Calculated properties

Task: estimate the r2SCAN+rVV10 result for Mo(CO)6 adsorbed on a full inhibitor layer of aniline (bound by aniline → C6H6N* + ½ H2; 4.5 per nm²) on bare TiN(100) (1.78 nm² cell).
Answer: shortest distance from the molecule's C to an inhibitor's H 2.57 Å, height of the precursor's Mo above the undisturbed layer's top heavy atom 3.9 Å and net Bader charge of the adsorbed molecule -0.02 e

Task: estimate the r2SCAN+rVV10 result for dicarbonyl(cyclopentadienyl)cobalt adsorbed on a full inhibitor layer of acetic acid (bound by AcOH → C2H3O2* + ½ H2; 6.7 per nm²) on bare copper(111) (simulation cell cross-section 1.48 nm²).
Answer: shortest distance from the molecule's C to an inhibitor's H 2.70 Å, height of the precursor's Co above the undisturbed layer's top heavy atom 3.1 Å and net Bader charge of the adsorbed molecule 0.01 e